Formula & Method & Remark & Penetration barrier through the sheet from the most stable site [eV] \\
\hline
lone Cr atom on a substrate-free pristine GaSe single layer & r2SCAN+rVV10 & not checked against measurements & 1.04 \\
one Nb atom on free-standing monolayer 1H-MoS2 with a vacancy of one Mo and three of its S neighbours (cut from the upper face) & rev-vdW-DF2 on r2SCAN+rVV10 geometries & not checked against measurements; leaving the opening costs more & 1.88 \\
Ru single atom on freestanding 1H-MoS$_{2}$ (monolayer) with a 21.8° tilt grain boundary of 5-7 dislocation cores and S-S bonds & HSE06+rVV10 on r2SCAN+rVV10 geometries & not checked against measurements; assumes that the spin changes freely; leaving the opening costs more & 1.75 \\
Ru adatom on a free-standing 1T-TiS$_{2}$ monolayer containing a single top-layer S vacancy & HSE06+rVV10 on r2SCAN+rVV10 geometries & not checked against measurements; a lower state that displaces an atom of the sheet isn't counted & 1.69 \\
lone In atom on free-standing defective graphene with a two-atom vacancy & RPBE on r2SCAN+rVV10 geometries & not checked against measurements; leaving the opening costs more & 0.53 \\
one W atom on free-standing monolayer 1T-PtS2 with one S vacancy in the upper face & HSE06+rVV10 on r2SCAN+rVV10 geometries & not checked against measurements; assumes that the spin changes freely; a lower state that displaces an atom of the sheet isn't counted & 3.33 \\
one Ta atom on free-standing monolayer 1T-SnS2 with two S vacancies, one in each face and as close as they can be & RPBE on r2SCAN+rVV10 geometries & not checked against measurements; a lower state that displaces an atom of the sheet isn't counted & 0.64 \\
one Co atom on free-standing monolayer InSe with one Se vacancy in the upper face & r2SCAN+rVV10 & not checked against measurements & 1.96 \\
one Ga atom on defect-free freestanding single-layer 1T-PtSe$_{2}$ & RPBE on r2SCAN+rVV10 geometries & not checked against measurements & 2.41 \\
single Ru atom on free-standing graphene with a divacancy whose rim is decorated with one H on each of its 4 atoms & rev-vdW-DF2 on r2SCAN+rVV10 geometries & not checked against measurements; leaving the opening costs more; a lower state that displaces an atom of the sheet isn't counted & 1.31 \\
one Ru atom on free-standing pristine monolayer 1H-WSe2, at 6% biaxial tension & rev-vdW-DF2 on r2SCAN+rVV10 geometries & not checked against measurements & 1.44 \\
Ir single atom on a free-standing 1H-MoTe$_{2}$ monolayer with a single O-for-Te substitution in the top Te layer & rev-vdW-DF2 on r2SCAN+rVV10 geometries & not checked against measurements; may not be converged & 1.48 \\
W single atom on pristine 1H-phase MoSe$_{2}$ monolayer, free-standing & r2SCAN+rVV10 & not checked against measurements; the top is a crossing of two electronic states; assumes that the spin changes freely; a lower state that displaces an atom of the sheet isn't counted & 1.67 \\
one Ga atom on defect-free freestanding single-layer 1T-PtS$_{2}$ & RPBE on r2SCAN+rVV10 geometries & not checked against measurements & 3.63 \\
lone Ru atom on a substrate-free pristine InSe single layer & RPBE on r2SCAN+rVV10 geometries & not checked against measurements; may not be converged & 2.69 \\
isolated Ta atom on suspended single-layer h-BN containing a hexavacancy whose 6 edge atoms are each passivated by one H & rev-vdW-DF2 on r2SCAN+rVV10 geometries & not checked against measurements; leaving the opening costs more; a lower state that displaces an atom of the sheet isn't counted & 0.41 \\
Hf single atom on pristine 1H-phase MoS$_{2}$ monolayer, free-standing & r2SCAN+rVV10 & not checked against measurements; assumes that the spin changes freely; a lower state that displaces an atom of the sheet isn't counted & 2.62 \\
Zn single atom on defective free-standing 1H-TaS$_{2}$ monolayer with one missing Ta atom & r2SCAN+rVV10 on rev-vdW-DF2 geometries & not checked against measurements; leaving the opening costs more; noisy, as this method makes the sheet falsely magnetic & 0.89 \\
Bi single atom on defective free-standing 1H-WS$_{2}$ monolayer with one missing W atom & r2SCAN+rVV10 & not checked against measurements; leaving the opening costs more & 2.14 \\
lone Ir atom on a substrate-free pristine GaS single layer & r2SCAN+rVV10 & not checked against measurements & 2.73 \\
one Ru atom on defect-free freestanding single-layer 1T-PtS$_{2}$ & RPBE on r2SCAN+rVV10 geometries & not checked against measurements; may not be converged; assumes that the spin changes freely & 2.16 \\
lone V atom on a substrate-free pristine GaS single layer & rev-vdW-DF2 on r2SCAN+rVV10 geometries & not checked against measurements; assumes that the spin changes freely & 1.39 \\
one Ti atom on free-standing monolayer h-BN with a 21.8° tilt boundary of pentagons and heptagons, with N-N bonds & RPBE on r2SCAN+rVV10 geometries & not checked against measurements; a lower path may be missing; the highest hop lies on one face, not in the crossing & 3.80 \\
Ga single atom on defective free-standing 1H-TaS$_{2}$ monolayer with one missing Ta atom & RPBE on rev-vdW-DF2 geometries & not checked against measurements & 2.30 \\
Fe adatom on a free-standing h-BN monolayer with a 21.8° 5-7 grain boundary with N-N bonds & rev-vdW-DF2 on r2SCAN+rVV10 geometries & not checked against measurements & 2.27 \\
Ca single atom on defective free-standing 1H-MoS$_{2}$ monolayer with one missing Mo atom & rev-vdW-DF2 on r2SCAN+rVV10 geometries & not checked against measurements; assumes that the spin changes freely; leaving the opening costs more & 1.68 \\
one Sb atom on free-standing monolayer 1H-MoS2 with one Mo vacancy & RPBE on r2SCAN+rVV10 geometries & not checked against measurements; assumes that the spin changes freely; leaving the opening costs more & 2.36 \\
lone iridium (Ir) atom on free-standing pristine monolayer 1H-MoS$_{2}$, lattice stretched 6% in both in-plane directions & r2SCAN+rVV10 & not checked against measurements & 1.50 \\
Ti single atom on a free-standing 1H-MoTe$_{2}$ monolayer with a single O-for-Te substitution in the top Te layer & HSE06+rVV10 on r2SCAN+rVV10 geometries & not checked against measurements; assumes that the spin changes freely & 4.16 \\
one Mn atom on free-standing pristine monolayer GaS & HSE06+rVV10 on r2SCAN+rVV10 geometries & not checked against measurements; assumes that the spin changes freely & 1.33 \\
one Co atom on free-standing pristine monolayer GaSe & RPBE on r2SCAN+rVV10 geometries & not checked against measurements & 1.42 \\
one Ir atom on free-standing pristine monolayer InSe & r2SCAN+rVV10 & not checked against measurements & 2.16 \\